| compound | symmetry | system | theory | remark | result |
|---|---|---|---|---|---|
| aqueous cleavage of the Si-O bond of Si(OH)-O at a bridgehead of the cage Si(OSiH2O)3SiH (a cluster model of SiO2) by water | - | associative reaction in pure water with 3 more waters included explicitly | ωB97M-V/SMD//B3LYP-D4 | this method missed its lab check; the change with temperature is unreliable | Gibbs free energy barrier at 80 °C (largest rise from the reactants or any preceding minimum) 104.7 kJ/mol; log10 of the Eyring rate constant per bond (s⁻¹) in pure water at 80 °C -2.6; Gibbs free energy barrier at 160 °C (largest rise from the reactants or any preceding minimum) 121.1 kJ/mol; log10 of the Eyring rate constant per bond (s⁻¹) in pure water at 160 °C -1.6 |
| ZrO2 with the monoclinic P21/c structure, Zn acceptors on 9.38% of the cation sublattice, O-site vacancies (4.69%) providing charge compensation | - | relaxed lattice parameters and positions (zero stress), one Zr29Zn3O61 SQS, no configurational averaging | HSE06 on r2SCAN+rVV10 geometries | not checked against measurements | HOMO energy relative to the polar Pca2_1 phase, anion-aligned -0.02 eV; CBM relative to the polar Pca21 phase's CBM, anion-aligned -0.07 eV |
| *CH2 → *CH + *H on Ir(111) predosed with carbon to 3.9 atoms nm⁻² | - | A = 1.03 nm² | r2SCAN+rVV10//rev-vdW-DF2 | the same calculation in rev-vdW-DF2 missed its lab check on clean surfaces' barriers; the search may have missed a lower arrangement of the layer; the clean surface's value is doubtful; the top lies below the separated reactants or products | ΔETS relative to the clean surface (gas-phase reference for both) 0.22 eV |
| gas-phase reaction As(NEt2)3 + H2O → As(NEt2)2(OH) + HNEt2 | - | - | r2SCAN-D4//PBE0-D3(BJ) | not checked against measurements | ΔrH(298 K) -30.0 kJ/mol |
| P42/nmc tetragonal HfO2, Cr on 18.8% of cation sites, compensating O vacancies on 4.69% of O sites | - | relaxed lattice parameters and positions (zero stress), one Hf26Cr6O61 SQS, no configurational averaging | r2SCAN | the same calculation in r2SCAN+rVV10 missed its lab check; the tetragonal cell is distorted, and is tetragonal only on average | mean static k value at fixed strain 24.1; smallest principal component of the clamped static dielectric tensor 18.8; intermediate principal value of the clamped static dielectric tensor 26.1; largest principal static εr at constant strain 27.5 |
| GaAs | F-43m, #216 | under [110] uniaxial compressive stress | HSE06 on r2SCAN geometries | not checked against measurements; a rough estimate, from a coarse k-mesh; in r2SCAN an instability sets in before the peak | estimated ideal compressive strength σc (stress at the r2SCAN peak strain) 27.5 GPa |
| amorphous 1:1:4 indium-gallium-zinc oxide | - | O atom (bonded to 1 In, 1 Ga and 2 Zn at 1.84 to 2.38 Å) (the higher in coupling of 2 such), no defects, quench #2 | HSE06 on r2SCAN geometries | such values missed their lab check; a learned potential made the glass | NQCC C_Q for ¹⁷O 3.67 MHz |
| fluorine interstitial (F_i) in a-In-Ga-Zn-O with In:Ga:Zn = 1:3:2 | - | site of a twofold-coordinated fluoride anion at charge -1, F–Ga and F–Zn distances of 1.91 and 2.16 Å respectively, Fermi energy at the conduction band edge, with respect to ½F2 | r2SCAN | a learned potential made the glass; not checked against measurements; one site in one model | defect formation energy, q = -1 -3.64 eV |
| bare Mo(110) | - | tetrakis(dimethylamido)hafnium adsorbed on a full inhibitor layer of (dimethylamino)trimethylsilane (bound by SiMe3(NMe2) → SiC5H14N* + ½ H2; 2.0 per nm²), less one molecule per cell,, 1.54 nm² cell | transition-state theory on optB88-vdW//r2SCAN+rVV10 | not checked against measurements; with estimated vibrations | Arrhenius activation energy Ea,des for desorption of the intact molecule, T = 250 °C 2.28 eV; log10 k_des (k_des in s⁻¹) for desorption of the intact molecule at 150 °C -4.1; log10 k_des (k_des in s⁻¹) for desorption of the intact molecule at 250 °C 1.1; log10 k_des (k_des in s⁻¹) for desorption of the intact molecule at 350 °C 4.6 |
| an extra Mo atom in organosilicate glass (SiCOH) with one methyl group to three Si | - | mean over cells' lowest sites | HSE06 on r2SCAN geometries | not checked against measurements; the glass is a bond-switching model | transition level ε(2+/1+) measured from the VBM 2.75 eV; transition level ε(1+/0) measured from the VBM 4.36 eV |
| clean Ru(0001) | - | RuO4 adsorbed on a full inhibitor layer of iodoethane (bound by EtI → C2H4* + I* + ½ H2; 2.5 per nm²), less one molecule per cell,, supercell area of 1.57 nm² | transition-state theory on r2SCAN+rVV10 | not checked against measurements; with estimated vibrations | Arrhenius activation energy Ea,des for desorption of the intact molecule, T = 250 °C 4.64 eV; base-10 logarithm of the Arrhenius A factor for non-dissociative desorption in s⁻¹ at 250 °C 17.7; log10 k_des (k_des in s⁻¹) for desorption of the intact molecule at 150 °C -37.5; log10 k_des (k_des in s⁻¹) for desorption of the intact molecule at 250 °C -26.9; log10 k_des (k_des in s⁻¹) for desorption of the intact molecule at 350 °C -19.8 |
| brookite-type TiO2 in which tin replaces 5 of the titanium atoms in 8 formula units | - | single quasirandom atomic arrangement, relaxed to σij = 0 | HSE06 on r2SCAN+rVV10 geometries | the same calculation in r2SCAN+rVV10 missed its lab check; these methods wrongly put other TiO2 phases below rutile; the brookite cell's phonons weren't tested | total energy referenced to the rutile polymorph 81.0 meV per formula unit |
| TaN | P-6m2 | free-standing 0.72 nm thick (0001) film, 5 atomic layers, both faces Ta-terminated, with 6.7 O atoms/nm² adsorbed in an ordered layer on the top face, 300 K, current along [11-20] | PBEsol on rescaled r2SCAN geometries | not checked against measurements; a slightly lower magnetic state may exist | conductance per unit width in the ballistic limit 7.69 G₀/nm; Sharvin conductance per unit area 0.830 ×10¹⁵ S/m²; bulk-normalized ballistic conductance per area 17.9; fraction of bulk conductivity at the same constant scattering time 17.0 |
| reaction WH2Cl3(g) → WHCl3(g) + H(g) | - | - | PBE0-D3(BJ)//ωB97X-D3(BJ) | not checked against measurements; a structure keeps a stray imaginary mode | bond dissociation energy D_0 2.13 eV |
| 4H-SiC | P63mc | Be on Si's site, 4H polytype, hexagonal (h) Si site, charge -2, no free-carrier scattering, 1e20 defects/cm³, averaged over directions | PBEsol (partly with r2SCAN force constants) + T-matrix and Boltzmann transport | the same calculation in r2SCAN missed its lab check on dopants that give free carriers; the defect's scattering is probably a little low; the change in the bonds probably reaches beyond the atoms calculated | phonon thermal conductivity at 300 K with mean free paths limited to 20 nm by boundary scattering 27.6 W m⁻¹ K⁻¹; phonon thermal conductivity at 300 K with mean free paths limited to 100 nm by boundary scattering 71.3 W m⁻¹ K⁻¹; phonon thermal conductivity at 300 K with mean free paths limited to 1000 nm by boundary scattering 170 W m⁻¹ K⁻¹ |
| gas-phase dissociative ionization e⁻ + SeH(vinyl) → Se(vinyl)⁺ (rearranged) + H + 2 e⁻ | - | - | CCSD(T)//ωB97X-D3(BJ) | not checked against measurements; a ground state's spin is unsure | thermochemical threshold at 0 K 11.56 eV |
| aqueous equilibrium [TeOF5]⁻ + HF ⇌ [TeF6(OH)]⁻ | - | - | ωB97M-V/SMD//B3LYP-D4 with no outer waters | not checked against measurements, and ωB97M-V/SMD's mean absolute error on binding constants is 8.1 log units | base-10 logarithm of the equilibrium constant at 25 °C -10.6; ΔG° of reaction at 25 °C 60.7 kJ/mol |
| zircon-type HfSiO4 | - | nitrogen dopant on an oxygen site, charge +2, spin 1/2, about C1 symmetry, nucleus: Hf with 8 O at 2.03 to 2.49 Å, 3.4 Å from the atom with the most spin | HSE06 | a lower, rearranged state exists | integrated spin magnetization in the atom's Voronoi volume 0.004 electrons; Np↑ − Np↓ in the atom's PAW sphere 0.001 electrons; d contribution to the site's PAW-sphere spin magnetisation 0.003 electrons |
| bare TiN(100) | - | reaction [C5HF6O2]* + MoO2Cl2 → Cl* + [C5HF6O2]MoO2Cl* at a full inhibitor layer of hexafluoroacetylacetone (enol) (bound by Hhfac → C5HO2F6* + ½ H2; 2.8 per nm²), 1.78 nm² cell | r2SCAN+rVV10 | not checked against measurements; its electronic state is in doubt | ETS relative to the separated reactants 1.45 eV; activation barrier from the adsorbed state 1.86 eV |
| gas-phase reaction e + SO2Br2 → SOBr2 + O⁺ + 2e | - | - | PBE0-D3(BJ)//ωB97X-D3(BJ) | not checked against measurements | thermochemical threshold at 0 K 17.75 eV |
| hydroxylated monoclinic ZrO2(-111), with 4.5 bridging OH per nm² | - | reaction Zr(NMe2)4 → Zr(NMe2)3* + NMe2* (Zr(NMe2)4 = tetrakis(dimethylamido)zirconium) at a full inhibitor layer of (dimethylamino)trimethylsilane (bound by SiMe3(NMe2) + H* → SiC3H9* + C2H7N; 3.0 per nm²), 1.33 nm² cell | optB88-vdW//r2SCAN+rVV10 | not checked against measurements; a higher saddle may lie on the way; from a constrained structure, not a true saddle | ETS relative to the separated reactants 2.71 eV; activation barrier from the adsorbed state 3.64 eV; ETS(inhibited) − ETS(uninhibited), each at its best site 4.14 eV |
| wurtzite ZnO | P63mc, #186 | lithium–vacancy defect pair (Li_Zn–V_Zn), charge -2, spin 1/2, about C1 symmetry, nucleus: O with 3 Zn at 1.93 to 1.94 Å and 1 Li at 1.96 Å, 2.95 Å from the atom with the most spin | PBEsol on HSE06 geometries | - | isotropic hyperfine parameter a for ¹⁷O -4.12 MHz; ¹⁷O anisotropic hfi parameter (A∥ − a)/2 -8.46 MHz; ¹⁷O CQ 2.43 MHz; integrated spin magnetization in the atom's Voronoi volume 0.051 electrons |
| interfacial Re in the Mo(110)/Ti-TiN(111) coincidence interface (Ti-terminated TiN) | - | minimum-energy site, areal solute density 1/0.98 nm⁻², commensurate 14:13 surface cells, θ = 0.8°, ε(TiN) = 0.2%, -2.7% | r2SCAN | an idealized interface, with no sites tried inside the TiN | nearest Mo neighbour distance from the Re solute 2.67 Å; nearest Ti neighbour distance from the Re solute 2.71 Å; Bader partial charge of the Re impurity atom -1.25 e; Voronoi cell volume of the Re solute 15.9 Å³ |
| SiMe3(NMe2) adsorbed on hydroxylated bixbyite Y2O3(111), with 3.1 bridging OH per nm² | - | non-dissociative adsorption, θ = 0.52 nm⁻² | r2SCAN+rVV10 | not checked against measurements | adsorbate binding energy Eb (more negative = stronger binding) -0.95 eV |
| NH2/NH3-terminated AlN(0001), with NH2 on 3/4 and NH3 on 1/4 of the topmost Al atoms | - | reaction AcOH → C2H3O2* + H* (AcOH = acetic acid), supercell area of 1.00 nm² | r2SCAN+rVV10 | not checked against measurements; the polar slab has an unscreened field | ΔEr for forming the adsorbed products from the non-interacting reactants -0.86 eV |
| mono-Br-terminated Si(100)-(2×1) (one Br bonded to each dimer atom) | - | etch step (*Si)2SiBr2 + HBr(g) → (*Si)SiBr3 + *SiH (HBr breaking the Si-Si back bond; once the site has reacted with 1 HBr), cell area 1.18 nm² | HSE06-D3(BJ)//r2SCAN+rVV10 | r2SCAN+rVV10 missed its lab check on barriers; a lower path may exist; includes the strain of a crowded layer | activation energy from the adsorbed state 1.90 eV; transition state energy with respect to the separated reactants 1.62 eV; reverse barrier 1.88 eV; maximum energy climb along the reaction path, from any state to a later one 1.90 eV |
| polar orthorhombic HfO2 | Pca21, #29 | nitrogen–hydrogen defect pair (N_O–H_i), charge 0, at a 3-fold site of O, C1 symmetry, local vibrational mode: the 3rd highest of 3, a bend or wag of H across its bond to N | r2SCAN | may lie within the host's longitudinal optical band | harmonic wavenumber 824 cm-1; harmonic wavenumber after ¹⁴N → ¹⁵N isotopic substitution at the defect N atom 822 cm-1 |
| one Sn atom on free-standing monolayer 1T-TiS2 with two S vacancies, one in each face and as close as they can be | - | - | r2SCAN+rVV10 | this method missed its lab check; includes a lasting relaxation of the sheet; the empty opening is metastable | binding energy at the global-minimum site with respect to the free atom, positive if bound 3.32 eV; relative energy of the permeation transition state (reference: isolated atom) -1.59 eV; lowest-energy-site energy with respect to bulk tin 0.07 eV; ETS for penetration vs. bulk Sn 1.80 eV; lowest-energy-site energy with respect to an adatom on the pristine monolayer 0.13 eV; transition-state energy for passing through the sheet, relative to an adatom on the pristine sheet 1.86 eV |
| [Pt(H2O)4]²⁺ + C5H7O2⁻ = [Pt(C5H7O2)(H2O)2]⁺ + 2 H2O (aqueous) | - | ligand, in any protonation state: acetylacetonate | r2SCAN-D4/SMD//B3LYP-D4 with 12 explicit outer waters | the same calculation in ωB97M-V/SMD missed its lab check; the method's mean absolute error on like measurements is 1.9 log units | log stability constant (log₁₀ K) at 25 °C 15.7 |
| amorphous InGaZnO4 | - | Zn atom (bonded to 4 O; 1.99 Å from the defect) at an O vacancy (charge +2; the missing O was bonded to 2 In and 1 Zn; nearest metals Zn at 2.0 Å, In at 2.1 Å, In at 2.3 Å, Zn at 2.7 Å and Zn at 3.1 Å) | r2SCAN | such values missed their lab check; a learned potential made the glass | ⁶⁷Zn quadrupole coupling constant (C_Q) 25.3 MHz; quadrupolar asymmetry 0.43 |
| polar orthorhombic (Pca21) Hf0.5Zr0.5O2 with Cr on 18.8% of the cation sites and compensating vacancies on 4.69% of the O sites | - | stress-free, one quasi-random Hf13Zr13Cr6O61 cell, single domain, axis 1 the long one and 3 along the polarization as counted from fluorite | r2SCAN | not checked against measurements | piezoelectric modulus e33 -1.88 C/m2; piezoelectric modulus e31 -1.23 C/m2; piezoelectric modulus e32 -0.99 C/m2; piezoelectric modulus e15 -0.32 C/m2; piezoelectric modulus e24 0.42 C/m2 |
| SiO2/GaN structure with polar interfaces | - | Si atom (bonded to 3 O at 1.64 to 1.65 Å and 1 Si at 2.42 Å; 1.4 Å from the defect's centre; 5.1 Å into the amorphous SiO2 from the interface at the Ga face (0001) of GaN) at an O vacancy (charge 0; 4.4 Å into the amorphous SiO2 from the interface at the Ga face (0001) of GaN) in a stack | PBEsol ΔSCF on HSE06 geometries | atoms' shifts narrowly missed their lab check; one small model of the interface; the frozen core made Si's shifts 12% too large in test molecules | Si 2p chemical shift from the average binding energy in the bulk-like region of the amorphous SiO2 in the absence of the defect -0.72 eV; initial-state part of ΔEB(Si 2p) w.r.t. the mean EB of interior sites in amorphous SiO2 with the defect absent -0.22 eV; final-state contribution to the Si 2p core-level shift relative to the mean line inside defect-free amorphous SiO2 -0.50 eV |